r2SCAN meta-GGA predicts that YHf₇Pd₁₆Sn₈ (No. 225) has a formation energy of -0.74 eV/atom.